First-principles data

NiAgP in Pnma was studied in DFT-LDA, where its energy of formation equals -0.18 eV per atom. Within PBE+D3(BJ), TaInS$_{2}$Se$_{2}$ in Pm is found to have an energy of formation of -0.66 eV per atom.